| Compound | Symmetry | Case | Method | Remark | ⁷⁵As isotropic hfcc [MHz] | Axial component T of the As-75 hyperfine tensor (A∥ = a$_{iso}$ + 2T) [MHz] |
|---|---|---|---|---|---|---|
| zinc-blende GaAs | #216 | Si-for-As substitution paired with a vacant As site, charge +1, spin 1/2, about Cs symmetry, nucleus: As with 4 Ga at 2.45 to 2.48 Å, 2.46 Å from the atom with the most spin, mean of 2 alike | PBEsol on HSE06 geometries | this charge is never the stable one; the isotropic part lacks core polarization; in a test radical the isotropic part was over 25% off the all-electron value | 13.3 | 11.7 |